Calculated properties

With PBEsol, we obtain for CdZnSi2O6 (R3) (ε_biax = +4.5% in the (0001) plane) (remark: doubtful) a harmonic mean of the directional hole effective masses of 2.547 m0.